Calculated properties

According to transition-state theory on optB88-vdW//r²SCAN+rVV10, octylphosphonic acid adsorbed on OH-terminated amorphous SiO2 (4.1 OH nm⁻²) (A = 2.90 nm², P = 10 Pa) (remark: not checked against measurements; one patch of a glass that a learned potential made; the slab has a lower form) has a log10(equilibrium coverage) of the molecularly adsorbed species at 250 °C, as a fraction of sites and with reactions neglected of 0.0.
At the optB88-vdW//rev-vdW-DF2 level, the reaction AlH3(N(CH3)3)* → AlH2(N(CH3)3)* + H* on Al-terminated θ-CuAl2(001) precovered with 2.2 dmap per nm² (1.83 nm² cell, dmap: 1-dimethylamino-2-propoxide) (remark: the same calculation in rev-vdW-DF2 missed its lab check on clean surfaces' barriers; the surface itself rearranges; the saddle has no imaginary mode on a rigid slab) shows a forward activation barrier from the adsorbed reactant of 0.61 eV.